First-principles data

According to r2SCAN, the (100) surface of CsSrBr<sub>3</sub> (cesium strontium bromide) [No. 62] has an E<sub>surf</sub> of 0.2 J/m².
At the r2SCAN level, a (110)-oriented Sr<sub>3</sub>Al<sub>10</sub>Si<sub>2</sub> surface [No. 12] shows an E<sub>surf</sub> of 0.8 J/m².
According to r2SCAN, a (100)-oriented Sr<sub>10</sub>Ca<sub>2</sub>Ga<sub>4</sub>Al<sub>10</sub>O<sub>32</sub>Te surface [No. 82] (remark: perhaps lowered by a distortion) has an E<sub>surf</sub> of 1.3 J/m².
According to r2SCAN, the (001) surface of Cu4SiP11 [P-4] has an E<sub>surf</sub> of 0.8 J/m².